| Formula | Case | Theory | Remark | Result |
|---|---|---|---|---|
| gas-phase reaction CH3CH2SH + SiF(OSiH3)3 → HF + Si(OSiH3)3(SCH2CH3) | second reactant: a molecular model of a fluoride; surface modeled: silica | ωB97M-V//ωB97X-D3(BJ) | not checked against measurements | activation enthalpy at 298 K (from separated reactants, singlet path) 154.4 kJ/mol |
| gas-phase reaction Zn(NEtMe)2 → ZnH(NEtMe) + MeN=CHMe | - | ωB97M(2)//PBE0-D3(BJ) | not checked against measurements | activation enthalpy at 298 K (one step) 171.6 kJ/mol |
| gas-phase reaction HfCpCl3 + Si(OH)(OSiH3)3 → Hf(OSi(OSiH3)3)CpCl2 + HCl | second reactant: a molecular model of a lone silanol; surface modeled: silica | ωB97M-V//ωB97X-D3(BJ) | not checked against measurements; the saddle lies below the separated products | activation enthalpy at 298 K (from separated reactants, singlet path) -12.6 kJ/mol |
| gas-phase reaction SrCp2 + NH3 → SrCp(NH2) + CpH | - | PBE0-D3(BJ)//ωB97M-V | not checked against measurements; the saddle lies below the separated products; the barrier from the reactants' complex may be much higher | activation enthalpy at 298 K (one step, from separated reactants) 85.0 kJ/mol |
| the gas-phase reaction B(OiPr)3 + HF → BF(OiPr)2 + iPrOH | - | r2SCAN-D4//PBE0-D3(BJ) | not checked against measurements; the barrier from the reactants' complex may be much higher | activation enthalpy at 298 K (one step, from separated reactants) 52.9 kJ/mol |
| silyl-transfer reaction Nb(CH3)3Cl2 + SiH4 → Nb(SiH3)(CH3)3Cl + HCl in the gas phase | - | ωB97M-V//ωB97X-D3(BJ) | not checked against measurements | activation enthalpy at 298 K (from separated reactants, singlet path) 168.7 kJ/mol |
| silyl-transfer reaction MoBr4 + SiH4 → Mo(SiH3)Br3 + HBr in the gas phase | - | ωB97M-V//ωB97X-D3(BJ) | not checked against measurements | activation enthalpy at 298 K (from separated reactants, triplet path) 128.6 kJ/mol |
| the gas-phase addition MoO2Cl2 + H2 → MoH(O)(OH)Cl2 | - | ωB97M-V//ωB97X-D3(BJ) | not checked against measurements | activation enthalpy at 298 K (from separated reactants, singlet path) 175.8 kJ/mol |
| gas-phase oxygen transfer Pt(CH3)2(cod) + N2O → PtO(CH3)2(cod) + N2 | cod: 1,5-cyclooctadiene | ωB97M-V//ωB97X-D3(BJ) | this method missed its lab check on activation energies | activation enthalpy at 298 K (from separated reactants, singlet path) 196.3 kJ/mol |
| gas-phase reaction AsH2(OtBu) → AsH + tBuOH | - | PBE0-D3(BJ) | not checked against measurements; the products need a change of spin | activation enthalpy at 298 K (one step) 198.0 kJ/mol; activation entropy at 298 K and 1 bar (one step) 0 J/(mol K) |
| gas-phase reaction AlH(CH3)Cl → Al(CH3) + HCl | - | ωB97M-V//PBE0-D3(BJ) | this method missed its lab check on main-group barriers | activation enthalpy at 298 K (one step) 297.7 kJ/mol |
| gas-phase reaction Ru(EtCp)Me(CO)2 + H2 → RuHMe(CO)2 + EtCpH | - | PBE0-D3(BJ) | not checked against measurements; the saddle lies below the separated products; oxidative addition wasn't searched | activation enthalpy at 298 K (one step, from separated reactants) 209.2 kJ/mol; activation entropy at 298 K and 1 bar (one step, from separated reactants) -105 J/(mol K) |